DFT results

Formula; System; Functional; Remark; Result
the reaction CH3OH* → CH3* + OH* on Ir(100); -; rev-vdW-DF2; not checked against measurements; reaction energy E_rxn, non-interacting separate adsorbates -0.68 eV
Ge(111):H (1 H per top Ge); "etch step H(g) → H (on the site's own Ge), with the surface's Ge-Ge (the named bond) parted (the first reaction of H• near the Ge-Ge back bond of (*Ge)2GeH2; once the site has reacted with 1 H2), in-plane cell area of 1.25 nm²"; r²SCAN+rVV10; not checked against measurements; product energy relative to the separated reactants -1.33 eV